DFT results

Within DFT-HSE06, the (100) facet of Ba₂CaB₂S₆ [C2/m, No. 12] (9.9 Å film) is found to have a mean nearest-neighbour distance of 2.148 Å, a slab thickness between the outermost nuclei of 9.734 Å and a minimum nearest-neighbour distance of 1.766 Å.
The (10-10) surface of CsNa2Bi [P-3m1] (9.7 Å film) was studied in DFT-HSE06, where its mean nearest-neighbour distance equals 3.260 Å, its slab thickness between the outermost nuclei equals 9.135 Å and its minimum nearest-neighbour distance equals 3.025 Å.